Simulation summary

Ir7Ga (Fm-3m) / HSE / DOS within ~0.4 eV of E_F 0.555 states/eV per atom
B2CS (I-42d), (110) surface, 10.2 Å film / r2SCAN+rVV10 / surface energy γ 1.9 J/m2
Cd7Se3Te4 (No. 160) / HSE / computed maximum gap around the Fermi energy 1.039 eV / computed HOMO-LUMO gap 1.039 eV
Br2Cl4PdTl2(1 0 0) (No. 139), d_slab = 10.4 Å / HSE / computed VBM–CBM gap 1.7 eV
Au4In2LaSc (No. 166), Ag_Au (14-fold site), substituted fraction x = 1/16 / GGA-PBEsol / DOS within ~0.4 eV of E_F 0.444 states/eV per atom
InNaSe2(11-20) (No. 166), d_slab = 4.0 Å / r²SCAN / EA 3.1 eV
ordered Mg0.5Cd0.5S0.5Se0.5 (No. 8), Cu_Mg (next to 1 S and 3 Se), substituted fraction x = 1/8 / PET-OMat-S (machine-learned potential) / substitution energy 2.6 eV
Cs2In2As2S, (110) film, about 12 Å thick (on the ordered crystal's own axes), with K for the outermost Cs / HSE12 / computed minimum vertical band gap 2.029 eV
ScSbSe3 (R3m) / r2SCAN+rVV10 / ΔH_f -1.1 eV/atom
CoFe2Ni(11-20) (No. 160), d_slab = 6.2 Å / HISS (remark: doubtful: the cells may differ in a second way, such as a distortion that only some of them made, so their differences needn't come from the stated change) / work function φ 3.6 eV
Ga3Al2P3Sb2 (R3m) / optPBE-vdW (remark: doubtful: it includes the strain energy of another functional's geometry) / ΔH_f -0.3 eV/atom
NbPt3Al2 (P4/mmm), (101) surface, 5.5 Å film / HSE (remark: doubtful: it includes the strain energy of another functional's geometry) / surface energy γ 1.6 J/m2
In6As5Sb (P-1), Se substituting for As (site 2 of 3), 1 in 10 / r2SCAN+D3(BJ) / DOS within ~0.4 eV of E_F 0.397 states/eV per atom
In3La4(10-10) (No. 148), d_slab = 8.4 Å / DFT-LDA / DOS within ~0.2 eV of E_F 1.040 states/eV per atom
CeGeTi (No. 139) / HISS / computed VBM–CBM gap 0.0 eV; vs measured: CeGeTi (tetragonal, P4/nmm): band gap = 0 eV (a metal, no gap)
ordered Hf0.75Zr0.25Ru (No. 47) / r2SCAN+SOC / DOS within ~0.4 eV of E_F 0.246 states/eV per atom
B2Fe4MnP (No. 69), Te_P, substituted fraction x = 1/4 / PBEsol+DMFT / largest long-lived d-shell local moment in the paramagnetic state 1.717 Bohr magnetons / largest instantaneous d-shell magnetic moment 2.463 Bohr magnetons
CoTi5(10-10) (No. 194), d_slab = 4.7 Å / HSE / DOS within ~0.2 eV of E_F 0.630 states/eV per atom
SrLaTeSe (R3m), neutral Se-on-Te antisite, 28-atom cell / HSE / DOS within ~0.4 eV of E_F 0.371 states/eV per atom
Ga4Ir3La2Mg (No. 115) / OFR2 / DOS within ~0.4 eV of E_F 0.678 states/eV per atom
Al3Sc12Ti (No. 123), neutral Ti_Al (site 2 of 2), 32-atom supercell, referenced to the pure elements / HSE (remark: doubtful: it includes the strain energy of another functional's geometry) / defect formation energy 1.9 eV
1T-Li2NiO2(0001), d_slab = 14.8 Å / HSE / largest atomic spin magnetic moment 1.690 Bohr magnetons
Br5ClKNa2Y (No. 1) / HSE (remark: doubtful) / conduction-band effective mass 0.38 m0
AlNOZn(1 0 0) (No. 29), d_slab = 11.0 Å / DFT-LDA (remark: doubtful: it includes the strain energy of another functional's geometry) / surface energy γ 1.7 J/m2
RbMnP (P4/nmm), (101) surface, 14.5 Å film / GGA-PBEsol / work function φ 2.9 eV
AlAs3In5Sb3 (No. 38), neutral Al_Sb (6-fold site), 24-atom supercell, referenced to the pure elements / mBEEF (remark: doubtful: it includes the strain energy of another functional's geometry) / defect formation energy 0.7 eV
ordered In0.5Al0.5P0.5Sb0.5(11-20) (No. 160), d_slab = 6.3 Å / r²SCAN / computed VBM–CBM gap 0.6 eV
NbRu4Y3 (No. 123), neutral Ru_Nb, simulation box of 32 atoms / HSEsol / DOS within ~0.4 eV of E_F 0.436 states/eV per atom
In5N3P2(11-20) (No. 160), d_slab = 3.7 Å / HSE (remark: doubtful: it includes the strain energy of another functional's geometry) / surface energy γ 0.5 J/m2
MgPdSrZn (No. 160) / r²SCAN / unit-cell parameter a 4.571 Å / cell length c 16.23 Å
Mg2HgZnTe4 (P3m1) / AM05 / direction-averaged hole mass m_h (harmonic mean) 0.241 m0
Cd4MgTe6Zn (No. 156) / MS-PBEl (remark: doubtful: it includes the strain energy of another functional's geometry) / ΔH_f -0.5 eV/atom